{"compound": "ZrVCu2Sn4", "space_group": "P4mm, tetragonal", "method": "DFT-PBEsol", "mass per unit volume [g/cm³]": 8.364, "nearest-neighbor distance averaged over all atoms [Å]": 2.741, "lattice constant a [Å]": 4.050, "lattice parameter c [Å]": 9.006, "mean distance between the Sn site and its first-shell neighbors [Å]": 2.908}
{"compound": "Mg2ZrGeO6", "space_group": "R3", "method": "DFT-r2SCAN", "mass per unit volume [g/cm³]": 4.878, "nearest-neighbor distance averaged over all atoms [Å]": 1.951, "lattice constant a [Å]": 5.133, "lattice parameter c [Å]": 13.81, "mean bond length between the Ge site and its 6 nearest neighbours [Å]": 1.924}